Computed values

Q: What does r2SCAN meta-GGA give for wurtzite CdS (uniaxial [1-100] strain of -0.5%)?
A: The electron effective mass m* is 0.16 m_e.
When unstrained CdS (wurtzite, P63mc) is measured, the electron mass is 0.21 m_e (300 K).

Task: estimate the MGGAC result for CSe<sub>2</sub> [Pnma] (remark: doubtful).
Answer: electron effective mass m* 1.51 m_e

Q: What does rev-vdW-DF2 give for SrAg2C2O6 [P-3]?
A: The electron effective mass m* is 0.67 m_e.

Task: estimate the DFT (PBEsol) result for Ta2MoO8 [Cmm2].
Answer: electron effective mass m* 0.64 m_e